Computed values

| Formula | Symmetry | System | Method | Computed bandgap [eV] | expt. |
|---|---|---|---|---|---|
| cubic InN | - | -3% (001) biaxial strain | HSEsol | 0.31 | unstrained InN (zincblende, F-43m): band gap = 0.61 eV (direct) |
| trigonal Ga4B2N3P3 | P3m1 | P = 1.5 GPa | LDA | 0.00 | - |
| SrCuZnGe2 | I-4m2 | - | PBE | 0.00 | - |
| eitelite Na2MgC2O6 | - | P = 7.5 GPa | HSE06+D3(BJ)-ATM | 6.60 | - |